[PBEsol ΔSCF on r2SCAN geometries] zinc-blende gallium monoarsenide (F-43m, No. 216), O-O pair (O_As–O_As), charge +2, atom: As with 4 Ga at 2.44 to 2.56 Å, 3.8 Å from the defect (remark: such values missed their lab check; one k-point can split like atoms by about 0.3 eV): As 3d core-level binding energy shift from the defect-free crystal = 0.43 eV
[r2SCAN] beta-gallium sesquioxide, Fe-H pair (Fe_Ga–H_i), charge +1, at a 6-fold site of Ga, Cs symmetry, local vibrational mode: the highest of 3, mainly a stretch of O-H (remark: rough, as the stretch pulls hard on its neighbours): harmonic frequency shift on replacing the defect's hydrogen with deuterium = -552.5 cm^-1, ν(H)/ν(D) (harmonic, H → D at the defect) = 1.354, harmonic wavenumber shift Δν for ¹⁸O-for-¹⁶O substitution at one oxygen atom 1.06 Å from the defect's hydrogen = -9.1 cm^-1